[GGA-PBEsol] Pt-Fe compound Pt3Fe (C2/m) (remark: not the ground state): mean distance from the Pt site to its 12 nearest neighbours = 2.730 Å
[GGA-PBEsol] Pt-Ag compound PtAg (Pm): mean distance from the Pt site to its 12 nearest neighbours = 2.803 Å